Si7C [P-43m, No. 215]
functional: r²SCAN
Poisson's ratio (Hill average): 0.206
Vickers hardness (empirical estimate): 12.50 GPa
longitudinal speed of sound in a polycrystal: 9.448 km/s
transverse speed of sound in a polycrystal: 5.746 km/s
elastic Debye temperature: 731.2 K

ZnTe [F-43m]
functional: LDA
Poisson's ratio (Hill average): 0.296
longitudinal speed of sound in a polycrystal: 3.898 km/s
transverse speed of sound in a polycrystal: 2.099 km/s
elastic Debye temperature: 232.7 K
lab value: Poisson's ratio 0.3, longitudinal speed of sound 3.8 km/s (298 K), Debye temperature 223 K (zincblende, from elastic constants, low-temperature limit)